First-principles data

| Formula | Symmetry | Case | Functional | Remark | Result |
|---|---|---|---|---|---|
| RhPd₃In₃Ga | P4/nmm, no. 129 | - | r2SCAN | - | shear modulus 29 GPa; elastic modulus 81 GPa |
| Gd2GaHf3N3 | C2/m | (20-1) surface | r2SCAN | - | vacuum work function 3.56 eV |
| W₃Te₂Se₄ | Cm, no. 8 | - | r2SCAN+rVV10 | - | shear modulus 31 GPa; elastic modulus 75 GPa |
| (011)-oriented Tl₂CuVTe₄ surface | Fddd, no. 70 | - | r2SCAN+rVV10 | perhaps lowered by a distortion | surface formation energy 0.20 J m⁻² |
| KHf₂₀HTe₈ | Pm, no. 6 | - | r2SCAN+rVV10 | - | average volume per atom 25.9 A^3/atom |
| BiMg2TaO6 | R3 | - | r2SCAN | - | bulk modulus 139 GPa |
| K3TaTe4 | I-43m | (111) surface | r2SCAN+rVV10 | - | surface formation energy 0.36 J m⁻² |
| ScTaC₂ | R3̄m, no. 166 | - | r2SCAN | - | weighted surface energy γ̄ (Wulff shape) 1.62 J m⁻²; proportion of the equilibrium particle surface occupied by the dominant facet type 100 %; equilibrium crystal shape (ECS) flatness 1; degree of elongation of the equilibrium particle shape 1.02; Wulff shape sphericity Ψ 0.81; formation energy ΔEf for a 5 nm crystallite -0.653 eV/atom |
| NbVO₂(AsO₄)₂ | P4/n, no. 85 | - | HSE06 | - | calculated bandgap energy 3.55 eV |
| ScHf₇TiN₁₁ | Cm, no. 8 | - | r2SCAN | the magnetic order is undecided | maximum magnetic moment on an individual atom 0.24 μ_B; saturation magnetization 0.00 T; magnitude of the spin polarization at the Fermi level 0.00 %; energy by which FM order is favored over the best competing order -3 meV per magnetic atom |
| YPt₃Cu₆Au₃ | Imm2, no. 44 | - | r2SCAN | - | total magnetic moment per atom 0.00 Bohr magnetons per atom |
| Cu₂AuSbSe₄ | I4̄2m, no. 121 | - | r2SCAN+rVV10, with faces that a learned potential relaxed and DFT didn't | - | formation energy of a 5 nm nanoparticle from MLIP-relaxed slabs (no DFT relaxation) -0.050 eV/atom |
| LaTiSbO₆ | P312, no. 149 | - | HSE06, of the electrons alone, at long wavelengths | - | refractive index 1.985; birefringence 0.147 |
| (221)-oriented HfZn surface | Pm3̄m, no. 221 | - | PBEsol | - | surface formation energy 2.12 J m⁻² |
| Rb₃BAs₂ | C2/c, no. 15 | - | r2SCAN+rVV10 | - | bulk modulus 17 GPa |
| LaLu(CN2)3 | R3c | - | r2SCAN | - | shear modulus 18 GPa; elastic modulus 51 GPa |
| ThMn2B2C | I4/mmm | (114) surface | r2SCAN | - | surface formation energy 1.93 J m⁻² |
| Hf2Cd2N | P-3m1 | - | r2SCAN | - | shear modulus 72 GPa; elastic modulus 180 GPa |
| FeB-type TiB | - | - | r2SCAN | - | E_compound − E_competing phases -19 meV per atom; DOS(EF) 0.45 per eV per atom |
| DyAl₃C₃ | R3m, no. 160 | - | r2SCAN+rVV10 | - | ΔEf -0.43 eV/atom |
| K₆Li₃Al₃Sb₂As₄ | C222, no. 21 | - | r2SCAN+rVV10 | - | shear modulus 20 GPa; elastic modulus 49 GPa |
| Y₂V₂Si₃O₁₂ | I4₁/acd, no. 142 | - | r2SCAN+U+rVV10 | - | shear modulus 85 GPa; elastic modulus 219 GPa |
| Cs₁₈Ti₄O₁₇ | P2₁/c, no. 14 | - | r2SCAN | - | calculated bandgap energy 1.62 eV |
| Nb₃AlSi₂Sb₃ | Pmmn, no. 59 | - | r2SCAN | - | bulk modulus 136 GPa |